Computed values

At the PET-OMat-S+D3(BJ) (machine-learned potential) level, MoS2Se2W (P-6m2) (-3% biaxial strain in the (0001) plane) shows a lowest zone-centre optic mode frequency (negative when imaginary) of 27.00 cm-1.